Computed values

reactant complex of the gas-phase ligand exchange Ir(hfac)(CO)2 + BH3 → IrH(CO)2 + BH2OC(CF3)(CHC(CF3)(O)), singlet; hfac: hexafluoroacetylacetonate by ωB97X-D3(BJ) → B-O distance (bond that the reaction forms) 3.20 Å, B-O Mayer bond order (bond that the reaction forms) 0.00
transition state for the gas-phase ligand-exchange reaction SiH3OCH3 + BH3 → SiH4 + BH2OCH3, singlet path by ωB97X-D3(BJ) → B-O distance (forming bond) 1.48 Å, B-O Mayer bond order (forming bond) 0.84